First-principles data

Ia-3 La2O3(110) on Pnma Sb2Se3(100)
functional: r2SCAN+rVV10
work of separation: 0.60 J/m²
shortest distance across: 1.99 Å
interface dipole: -1.86 eV